A dilute V solute in Co3Ga (space group P63/mmc) was studied in r2SCAN, where its V solution enthalpy equals -0.30 eV, its solution energy of V at the solubility limit equals 0.60 eV and its relaxation volume of the V solute equals -2.1 Å³.

Within r2SCAN, an isolated V solute atom in Co25Ni4 (space group I-43m, #217) is found to have a V solution enthalpy of -0.49 eV, a solution energy of V at the solubility limit of 0.15 eV and a relaxation volume of the V solute of 1.9 Å³.

A dilute V solute in SnGe3 (space group P-4m2) was studied in r2SCAN, where its V solution enthalpy equals 1.36 eV, its solution energy of V at the solubility limit equals 2.04 eV and its relaxation volume of the V solute equals 2.0 Å³.